Task: estimate the DFT (LDA) result for neutral antisite zirconium on the hafnium sublattice (Zr(Hf)) (site 3 of 4) in Hf4ZrSSe9 (space group P3m1, trigonal) (relative to the pure elements, supercell of 45 atoms) (remark: doubtful: it includes the strain energy of another functional's geometry).
Answer: ΔEf -0.1 eV

Task: estimate the r2SCAN+rVV10 result for neutral antisite titanium on the manganese sublattice (Ti(Mn)) in MnB2TiO6 (space group R-3, rhombohedral) (relative to the pure elements, supercell of 40 atoms) (remark: doubtful: the run may have ended in a false, metastable or unconverged electronic or spin state).
Answer: ΔEf -1.3 eV